* Ti2PdN [R-3m], (11-20) surface, 4.4 Å film: HSE06 WF 3.58 eV
* Sr2Pd3P3 (strontium palladium phosphide) [Immm, No. 71], substitutional Ca on the Sr site (CaSr) (next to 6 P and 8 Pd), 25% Ca: HSE06 electronic DOS in a window of about ±0.4 eV centered on the Fermi energy 0.228 states/eV per atom
* WNi4 [I4/m]: r2SCAN heat of formation -0.06 eV atom⁻¹
* Fe2CaSiP [I4mm, No. 107], (100) surface plane, 7.7 Å film: WC magnetization M 0.37 μB/atom
* Pt-Au compound PtAu3 [I4/mmm, No. 139], (100) surface plane, 4.1 Å film: HSE06 (remark: doubtful: it includes the strain energy of another functional's geometry) γ_surf 1.26 J/m2
* LaNiSiN [P4/nmm], neutral Si-on-Ni antisite, 32-atom cell: r²SCAN+rVV10 electronic DOS in a window of about ±0.4 eV centered on the Fermi energy 0.342 states/eV per atom
* CsRbNa2Cd2O4 [C2]: HSE06 (remark: doubtful: it includes the strain energy of another functional's geometry) energy of mixing ΔE_mix (reference states: RbNaCdO2 and CsNaCdO2, both in space group C2/c) 3.103 meV atom⁻¹
* Sc-Mn-Cu compound Sc5MnCu4 [P4/mmm, No. 123], (110) surface plane, 6.7 Å film: HISS electronic DOS in a window of about ±0.2 eV centered on the Fermi energy 0.533 states/eV per atom, largest atomic spin magnetic moment 4.250 μ_B
* C54 TiGe2, (001) surface plane, 4.4 Å film: PBEsol WF 3.87 eV
* TaRu3, (0001) film, about 9 Å thick, with Rh for the outermost Ru: v2-sregTM electronic DOS in a window of about ±0.2 eV centered on the Fermi energy 1.011 states/eV per atom
* Ba2Li4AsP3 [Amm2, No. 38]: LDA heat of formation -0.93 eV atom⁻¹
* YAlO3 (yttrium aluminum oxide) [Imma, No. 74]: PBEsol electron effective mass m* 0.78 m_e
* Ca5N2S2 [C2/m]: HSE06 calculated bandgap 2.40 eV
* Ti-Ru-Fe compound Ti4RuFe3 [P4/mmm, No. 123]: SevenNet-0 (machine-learned potential) isotropic shear modulus μ (Hill approximation) 31.17 GPa, Hill Young's modulus E_H 88.34 GPa, elastic stiffness constant C11 271.1 GPa, elastic stiffness constant C12 137.1 GPa, elastic stiffness constant C13 138.6 GPa, elastic stiffness constant C33 231.3 GPa
* V [Fd-3m, No. 227], (001) surface plane, 8.0 Å film: r2SCAN γ_surf 2.87 J/m2 [experiment: V (bcc, Im-3m): mean surface energy 2.5 J/m²]
* Sc-Ru-Ga compound ScRu2Ga2 [P4/mbm, No. 127], (100) surface plane, 14.1 Å film: r2SCAN electronic DOS in a window of about ±0.2 eV centered on the Fermi energy 0.444 states/eV per atom